Simulation summary

MACE-MPA-0 (machine-learned potential) gives BaIrRhGa5 (C2/m) a bulk modulus of 49 GPa.
HSE06 hybrid DFT predicts that RbGdSe2 (R-3m) has a magnetic moment of 1.75 μB per atom.
r2SCAN meta-GGA predicts that bromine substituting for silicon (6-fold site) in iron aluminum silicide Fe3Al2Si3 (P-1) (substituted fraction x = 1/12) (remark: doubtful) has a lattice constant a of 4.667 Å, a lattice constant b of 6.282 Å, a lattice constant c of 7.456 Å and a change in volume per atom of 3.372 %.
HSE06 hybrid DFT gives a neutral palladium-on-silver antisite in Sc-Pd-Ag-Ga compound ScPd2AgGa2 (P-3m1) (36 atoms per supercell) a density of states within about 0.4 eV of the Fermi level of 0.336 states/eV per atom.
r2SCAN meta-GGA gives Ag2GeS2Te (Cmc21) a formation energy of -0.22 eV per atom.
HSE06 hybrid DFT predicts that cobalt substituting for palladium (next to 4 Cr and 8 Pd) in Cr-Pd-Ga compound CrPd6Ga (P4/mmm) (substituted fraction x = 1/24) (remark: doubtful: the cells may be in different spin or electronic states, so their differences needn't come from the stated change) has a spin polarisation near the Fermi level of 13.06 %, a net spin moment of the cell of 15.62 μB and a largest spin moment on one atom of 3.537 μB.
r2SCAN meta-GGA gives palladium substituting for aluminum in rhombohedral LaAlO3 (R-3c) (substituted fraction x = 1/8) a net spin moment of the cell of 1 μB and a largest spin moment on one atom of 0.651 μB.
r2SCAN meta-GGA predicts that the (100) surface of ScCuOS (P4/nmm) (10.8 Å film) (remark: doubtful: the cells may differ in a second way, such as a distortion that only some of them made, so their differences needn't come from the stated change) has an electron affinity of 2.37 eV.
vdW-DF2 predicts that a (010) slab of palladium selenide Pd5Se (C2/m) (d_slab = 10.8 Å) has a work function of 5.41 eV.
r2SCAN meta-GGA predicts that a (110) slab of cesium silver bromide Cs5AgBr4 (I4/mmm) (d_slab = 3.6 Å) has an electron affinity of 0.98 eV.
vdW-DF-cx gives the Ir-Pt compound IrPt2 (P-3m1) a density of states within about 0.2 eV of the Fermi level of 1.529 states/eV per atom and a mean Fermi velocity of 3.908 10⁵ m/s.
TM predicts that the α-FeSi2(001) surface (d_slab = 10.2 Å) has a density of states within about 0.2 eV of the Fermi level of 0.483 states/eV per atom.
r2SCAN meta-GGA gives a neutral lithium interstitial in Ge2Si (P-3m1) (24 atoms per supercell) a largest shift of a host atom of 0.090 Å.
HSE06 hybrid DFT predicts that a (110) slab of Co-Cu-Ga compound Co5CuGa4 (P4/mmm) (d_slab = 8.0 Å) (remark: doubtful: it includes the strain energy of another functional's geometry) has a surface energy of 0.53 J/m².
DFT-LDA gives a (010) slab of lanthanum nickel germanide La3Ni2Ge2 (Immm) (d_slab = 8.6 Å) a work function of 2.72 eV.
r²SCAN+rVV10 predicts that monoclinic Ba2BiSbO6 (remark: doubtful: it includes the strain energy of another functional's geometry) has a formation energy of -2.37 eV per atom.
DFT (PBEsol) predicts that cobalt substituting for copper in stannite Cu2ZnSnS4 (substituted fraction x = 1/8) has a calculated gap between filled and empty levels of 0.000 eV.
r²SCAN-L gives the Sr-Pt-Al-Sn compound Sr3PtAl3Sn2 (P-62m) a formation energy of -0.59 eV per atom.
r2SCAN meta-GGA predicts that a neutral strontium vacancy in strontium rhodium phosphide SrRh2P2 (I4/mmm) (25 atoms per supercell) has a density of states within about 0.4 eV of the Fermi level of 0.582 states/eV per atom.
HSE06 hybrid DFT gives Be6Hg2Mg3ZnTe12 (Cm) a density of 5.324 g/cm³, a mean distance to the nearest neighbour of 2.542 Å, a lattice constant a of 43.36 Å, a lattice constant b of 4.234 Å, a lattice constant c of 7.324 Å and a β of the conventional cell of 99.69 °.
DFT (PBEsol) predicts that Sr substituting for Eu in EuNiSi2 (Cmcm) (1 in 8) (remark: not the ground state) has a lattice constant a of 4.098 Å, a lattice constant b of 16.36 Å, a lattice constant c of 3.997 Å, a mean distance from the doped site to its 15 nearest neighbours of 3.154 Å and a change in volume per atom of 0.824 %.
HSE06 hybrid DFT gives a neutral Pt-on-P antisite (4-fold site) in Ca2MgPt7P3 (I-4m2) (26-atom cell, from the pure elements) (remark: doubtful: it includes the strain energy of another functional's geometry) a formation energy of 2.89 eV.
r2SCAN meta-GGA gives antimony substituting for tellurium in Cu2CdSiS2Te2 (C2) (substituted fraction x = 1/8) a lattice constant a of 12.32 Å, a lattice constant b of 5.789 Å, a lattice constant c of 5.798 Å, a mean distance from the doped site to its 4 nearest neighbours of 2.606 Å and a change in volume per atom of -0.034 %.
r2SCAN meta-GGA gives a neutral gold vacancy in Pt-Pd-Au compound PtPd9Au2 (P4/mmm) (24 atoms per supercell) a mean outward shift of the defect site's first shell of neighbours of -0.046 Å and a largest shift of a host atom of 0.075 Å.
DFT (PBEsol) predicts that the Co-Cu-Al compound Co2CuAl4 (I4/mmm) (remark: without LO-TO splitting) has a highest zone-center phonon of 320 cm⁻¹.
DFT (PBEsol) gives TiTaC (R3m) a density of states within about 0.4 eV of the Fermi level of 0.657 states/eV per atom.
DFT (PBEsol) gives the Ru-Rh-Ga compound RuRh2Ga3 (P4/mmm) a bulk modulus of 218 GPa.
DFT (PBEsol) gives a (010) film of LaYIrGa (about 10 Å thick (on the ordered crystal's own axes), with In for the outermost Ga) a mean distance to the nearest neighbour of 2.719 Å, a height between the outermost atoms of 9.054 Å and a distance from a replaced site to the nearest atom of the rest of the film of 2.707 Å.
MACE-MPA-0+D3(BJ) (machine-learned potential) predicts that a sheet of WMoSSe3 (Pmc21) (3 layers) has a cleavage energy of 0.52 J/m².
PET-OMat-S (machine-learned potential) predicts that the Ba-Ga compound Ba3Ga2 (C2/c) has a shear modulus (Hill average) of 7.40 GPa, a Young's modulus (Hill average) of 19.64 GPa, a Poisson's ratio (Hill average) of 0.327, a longitudinal speed of sound in a polycrystal of 2.436 km/s, a transverse speed of sound in a polycrystal of 1.235 km/s and an elastic Debye temperature of 122.8 K.
r²SCAN+rVV10+SOC predicts that a neutral H interstitial in CaPb4S5 (I4/m) (40-atom cell, from the pure elements) (remark: doubtful: it includes the strain energy of another functional's geometry) has a formation energy of 1.03 eV.
r2SCAN meta-GGA predicts that the titanium niobium carbide Ti3Nb3C2 (Pmm2) has a density of states within about 0.4 eV of the Fermi level of 0.667 states/eV per atom and an energy of mixing from Nb3C and Ti3C in the Pmmn structure of 10.42 meV/atom.